Computed values

When the gas-phase reaction e + GeF$_2$(NH$_2$)$_2$ → NH$_2$⁺ + GeF$_2$(NH$_2$) + 2e is calculated with B2GP-PLYP-D3(BJ)//ωB97X-D3(BJ) (remark: not checked against measurements), the reaction threshold energy from thermochemistry at 0 K is 14.90 eV. When tetragonal (P42/nmc) ZrO2 with S on 3.12% of the anion sites (Zr$_{32}$O$_{62}$S$_2$ cell at its equilibrium lattice parameters) is calculated with PBEsol (remark: not checked against measurements; the tetragonal cell is distorted, and is tetragonal only on average), the shortest lattice parameter of the pseudocubic cell is 5.113 Å, the middle pseudocubic lattice parameter is 5.128 Å and the longest pseudocubic axis is 5.245 Å. We ran HSE06 ΔSCF on r2SCAN+rVV10 geometries on a C atom (in C3H9OSi; bonded to 3 H and O) of reacted SiMe3(OMe) (split into C3H9OSi (on Al and O) and CH3 (on Al)) on clean (0001) face of Al$_2$O$_3$ in the alpha phase (adsorption density 0.73 nm⁻²) (remark: its lab check passed, but had no case like this; other products may be lower) and found that its BE(C 1s) relative to E$_{vac}$ of the surface prior to adsorption (single-line experimental calibration) is 292.28 eV. We ran dielectric-dependent range-separated hybrid r2SCAN on Cu_Pd substitutional impurity in unsupported 2D penta-PdSe$_2$ (remark: such values missed their lab check) and found that its ε(0/+1) − E$_v$ is 0.62 eV, its E$_c$ − ε(0/+1) is 2.18 eV, its charge-state transition energy E(+1/0) on the absolute vacuum scale is -5.68 eV, its ε(−1/0) − E$_v$ is 2.34 eV, its E$_c$ − ε(−1/0) is 0.47 eV and its charge-state transition energy E(0/-1) on the absolute vacuum scale is -3.96 eV. When the gas-phase reaction SnMe2Cl2 → SnMe2Cl + Cl is calculated with PBE0-D3(BJ), the BDE_298 is 391.0 kJ mol⁻¹ and the reaction entropy at 298 K and 1 bar is 141 J/(mol K). We ran ωB97M-V//r2SCAN+rVV10 with a CCSD(T) cluster correction on the reaction O-SiH3* + N2H4 → O-SiH2(NHNH2)* + H2 (co-reactant's ligand exchange; following O-H* + SiH3(NiPr2) → O-SiH3* + HNiPr2; the grafted Si is bonded to one O of the surface) on α-cristobalite SiO2(101) with 4.9 single silanols per nm² (1.63 nm² cell) (remark: not checked against measurements) and found that its E$_{ads}$ before reaction (negative = bound) is -0.86 eV, its E$_{rxn}$ (separated products vs. separated reactants) is -0.84 eV, its reaction energy excluding product desorption (separated reactants to adsorbed products) is -0.91 eV and its desorption energy of the gas-phase product is 0.07 eV. We ran harmonic transition-state theory on r2SCAN+rVV10//rev-vdW-DF2 on the reaction tmeda* → CH3N(CH2)CH2CH2N(CH3)CH3* + H* on Al/Co-terminated CoAl(110) (tmeda: tetramethylethylenediamine) (remark: the same calculation in rev-vdW-DF2 missed its lab check on barriers; the slab's lower magnetic state isn't used) and found that its log10(k$_f$/s⁻¹) at 200 °C is 8.3, its log10(k$_f$/s⁻¹) at 300 °C is 9.1, its log10(k$_f$/s⁻¹) at 400 °C is 9.7, its base-10 logarithm of the per-site reverse rate constant in s⁻¹ at 300 °C and unit coverages is 0.2 and its log10 of the reaction probability per gas-surface collision at 300 °C is 0.0. We ran ωB97M-V//ωB97X-D3(BJ) on the association complex formed by Ga(C2H5)3 and AlCl3 in the gas phase before they exchange ligands to yield Ga(C2H5)2Cl and Al(C2H5)Cl2 (S = 0) (remark: not checked against measurements) and found that its 298 K enthalpy referenced to the isolated reactants is -44.4 kJ mol⁻¹. We ran optB88-vdW//rev-vdW-DF2 on the reaction Pt(PF3)4(g) + SiH3CH3(g) → PtSi(s) + 4 PF3(g) + H2(g) + CH4(g) (remark: this method missed its lab check, putting depositions too far uphill) and found that its electronic energy of reaction is 0.02 eV, its thermodynamic driving force as ΔG of reaction at 200 °C, each gas at 1 bar is -2.95 eV, its thermodynamic driving force as ΔG of reaction at 300 °C, each gas at 1 bar is -3.52 eV and its thermodynamic driving force as ΔG of reaction at 400 °C, each gas at 1 bar is -4.08 eV. When a t-HfO$_2$ (100) slab in vacuum (P42/nmc, 8 cation layers) (3.6 × 3.6 × 5.2 Å cell setting, surface peroxide formed by adding 1 O per face per 37 Å² cell) is calculated with one-shot HSE06 on r2SCAN+rVV10 orbitals and geometries (remark: this method missed its lab check; it may have no barrier to the lower form; only metastable; the k-mesh can miss a band edge), the mean bulk-based ionization potential (IP) of the top and bottom surfaces is 7.78 eV. When a full inhibitor layer of methanesulfonic acid (bound by MeSO3H + NH2* → CH3SO3* + NH3) on amorphous Si3N4 with 4.3 NH2 and 4.3 NH per nm² (1.16 nm² cell, 3.4 molecules per nm²) is calculated with r2SCAN+rVV10 (remark: one patch of a glass that a learned potential made; the slab has a lower form), the widest opening diameter with the most weakly bound molecule removed is 4.8 Å, the fraction of the surface shadowed by the molecules' van der Waals spheres is 0.76, the widest opening diameter is 2.8 Å and the mean height of the topmost atoms of the molecules above the surface is 2.9 Å. We ran RPBE on a Si dangling bond back-bonded to three N atoms near the interface of Si$_3$N$_4$ on the polar faces of GaN (5.1 Å into the amorphous Si3N4 from interface 2, the N face, (000-1), of GaN against Si3N4, total charge 0, reaction: Si-H + H′2 → Si-H′ + HH′) (remark: one path at one site in one model; a route with other bond changes is lower; not checked against measurements) and found that its ΔE$_{TS}$ relative to a lone neutral passivated DB and H$_2$ gas is 3.22 eV. When a Ga atom (bonded to 4 O at 1.82 to 1.92 Å) in low-density a-InGaZnO$_4$ (ρ = 5.24 g/cm³) (defect-free, melt-quenched sample 4) is calculated with r²SCAN (remark: such values missed their lab check; a learned potential made the glass), the C_Q (e²qQ/h) of ⁷¹Ga is 21.4 MHz and the EFG asymmetry parameter η is 0.11. When the gas-phase dissociative ionization e⁻ + dmp → (CH3)2NCH2CH2CH⁺ (rearranged) + H + 2 e⁻ (parent molecule: 3-dimethylaminopropyl radical) is calculated with B2GP-PLYP-D3(BJ)//ωB97X-D3(BJ) (remark: not checked against measurements), the reaction threshold energy from thermochemistry at 0 K is 9.00 eV. When wurtzite AlN doped with 4.17% La on the cation sites (zero pressure, one Al$_{46}$La$_2$N$_{48}$ SQS) is calculated with PBEsol, the longitudinal sound velocity v$_{33}$^D is 10.10 km/s. We ran rev-vdW-DF2//r2SCAN+rVV10 on the etch step (*Si)GeI3 + HF(g) → *SiH + GeI3F(g) (HF breaking the last Ge-Si back bond) on Si(111) with one H bonded to every outermost Si atom (periodic surface cell, 1.15 nm² in area) (remark: not checked against measurements) and found that its E$_{ads}$ before reaction (negative = bound) is -0.24 eV, its reaction energy at infinite separation of both reactants and products is 0.31 eV, its E(adsorbed products) − E(separated reactants) is -0.02 eV and its desorption energy of the volatile product is 0.33 eV. We ran RPBE on r2SCAN geometries on Ta-site Sn in amorphous Ta$_4$N$_5$ (average over sites) (remark: not checked against measurements; a learned potential made the glass; only 1 site gave a value; sites were chosen for an easy hop of the host's atom) and found that its relative activation energy for vacancy hopping vs Ta (barrier difference less binding) is -0.91 eV. When the fcc Cu(111) / δ-Ni2Si(010) junction (listed from the bottom up, matched at 20:3 surface cells, strained by up to 2.3%, each crystal's close-packed rows turned from the last one's by 1°) is calculated with RPBE (remark: the same calculation in r2SCAN missed its lab check; an idealized interface), the W$_{ad}$ (Ni$_2$Si on Cu) is 2.30 J/m^2. When HF-mediated Ge–O bond scission in the GeO$_2$ model cluster Ge(OGeH$_3$)(OH)$_2$-OGeH$_3$ in water (3 extra explicit H2O, [etchant] = 1 M, associative pathway) is calculated with PBE0-D3(BJ)/SMD//B3LYP-D4 (remark: this method missed its lab check), the ΔG of the product complex vs. separated reactants (25 °C) is 10.2 kJ mol⁻¹. We ran r²SCAN on Zn-Ti co-doped wurtzite GaN with 16.7% Zn and 16.7% Ti on the cation sites ((0001) film, 0% epitaxial strain, one Ga$_{32}$Zn$_8$Ti$_8$N$_{48}$ SQS supercell) (remark: not checked against measurements) and found that its a-axis lattice parameter is 3.217 Å and its c is 5.194 Å. When the gas-phase reaction WF5I → WF5 + I is calculated with ωB97M-V//PBE0-D3(BJ) (remark: unsure, as CCSD(T) disagrees), the BDE_298 is 137.2 kJ mol⁻¹, the Gibbs free energy of reaction at 298 K and 1 bar is 91 kJ mol⁻¹, the Gibbs free energy of reaction at 500 K and 1 bar is 59 kJ mol⁻¹ and the Gibbs free energy of reaction at 700 K and 1 bar is 29 kJ mol⁻¹. We ran B3LYP-D4/C-PCM on the third transition state in the aqueous cleavage of the Si-O bond of Si(OH)2F-OSiH3 (a cluster model of SiO2) by water (helped by HF) (3 further explicit waters, etchant at 1 mol/L, associative path; at this point: Si-O breaks) and found that its d(Si–O) for the bond to the leaving group is 2.246 Å and its imag. freq. (abs. value) is 144 1/cm. When the Sb$_{\mathrm{Zr}}$ defect in orthorhombic ordered Hf$_{0.5}$Zr$_{0.5}$O$_2$ (space group Cmmm) is calculated with r2SCAN with HSE06 band edges (remark: the host's gap may be too narrow; this method missed its lab check), the ε(−1/+1) − E$_v$ is 3.42 eV and the E$_c$ − ε(−1/+1) is 1.88 eV. We ran r2SCAN+rVV10 on a wurtzite GaN(0001) capacitor with short-circuited Ir(111) electrodes (8 cation planes thick, fcc Ir strained to fit the film, abrupt single-domain model, at the interface that the polarization points away from) (remark: not checked against measurements) and found that its interlayer spacing between the last cation layer of the film and the first electrode layer is 2.70 Å, its electrode rumpling (first atomic layer) is 0.15 Å, its total Bader charge in the interface-side half of the electrode slab is 2.28 e/nm², its average Bader charge of the film's outermost N atoms is -1.40 e and its furthest extent of the film's nitrogen beyond its last cation layer towards the electrode is 0.63 Å. When the Al$_{\mathrm{Rh}}$ defect in cubic rhodium aluminide (RhAl) (space group Pm$\bar{3}$m) is calculated with r2SCAN + dilute-defect thermodynamics with r2SCAN vibrations (remark: not checked against measurements), the log10 of the equilibrium defect concentration per lattice site at 400 °C in the stoichiometric crystal is -22.3, the log10 of the equilibrium defect concentration per lattice site at 400 °C with 0.2 at.% excess Al is -11.7 and the log10 of the equilibrium defect concentration per lattice site at 400 °C with 0.2 at.% excess Rh is -33.0. When EtOH adsorbed on a free monolayer of MoS2 (0.72 intact molecules per nm²) is calculated with r2SCAN+rVV10, the adsorption-induced deformation energy of the surface is 0.00 eV, the adsorbate preparation energy is 0.00 eV, the interaction energy of adsorbate and substrate frozen in their adsorbed geometries is -0.29 eV and the dispersion component of the adsorption energy from the nonlocal correlation functional is -0.19 eV. When interstitial H at the Σ7 (321)[-111] symmetric tilt grain boundary in CsCl-type NiAl (1.09 solute atoms/nm²) is calculated with r2SCAN + Landauer transport (remark: this method missed its lab check on pure metals' clean boundaries; may not be converged), the additional specific resistance due to the solute is -0.016 fΩ m², the RA product is 0.723 fΩ m², the 1 − T̄ (T̄ = mean electron transmission probability) is 43.0 % and the areal Landauer conductance is 0.5945 ×10¹⁵ S/m². We ran transition-state theory on PBE0-D3(BJ) with Lindemann falloff on the gas-phase reaction Al(CH3CH(CH2)CH3)2(EtCp) → AlH(CH3CH(CH2)CH3)(EtCp) + CH3C(CH2)CH3 (remark: the same calculation in ωB97M-V missed its lab check on main-group rates) and found that its log10 k (s⁻¹) at 300 °C in 100 Pa N$_2$ is 0.9. When the reaction Hf(NEtMe)4 → Hf(NEtMe)3* + NEtMe* (dissociative adsorption) on bare TiN(100) (1.16 nm² cell) is calculated with r2SCAN+rVV10 (remark: not checked against measurements; its electronic state is in doubt), the E$_{ads}$ before reaction (negative = bound) is -2.83 eV. We ran HSE06 on r2SCAN geometries on one additional Ca atom in an H-free amorphous SiOC network with 9% C (charge state +2, E$_F$ at midgap, averaged over the lowest-energy site of each cell) (remark: not checked against measurements; the glass is a bond-switching model) and found that its E$_{sol}$ (ref. free Ca atom) is -3.89 eV. When Ti(CH3C(CH2)CH3)I3* dissociation to TiI3* and CH3C(CH2)CH3* on Al-terminated Al3Ti(110) is calculated with RPBE//rev-vdW-DF2 (remark: this method puts whole depositions too far uphill), the ΔE$_{rxn}$ (species adsorbed separately) is -0.62 eV. When the reaction Si-Si + H2 → Si-H + H-Si of one molecule with one Si-Si bond in a-Si:H with C_H = 10 at.% (simulation cell: H$_{12}$Si$_{108}$) (at one 2.43 Å bond picked for a low product, with the attacked Si bonded to 4 Si, and the leaving Si to 4 Si at angles of 62°, 91° and 119° to the bond) is calculated with PBE0-D3(BJ) on r2SCAN+rVV10 geometries (remark: barely checked against measurements; a learned potential made the glass; some cells of the glass have a lower form; probably about 0.2 eV too low, to judge by coupled cluster on molecules; the highest of 2 saddles; a higher saddle may lie on the way), the energy of the activated complex relative to the free gas and the bare glass is 1.18 eV.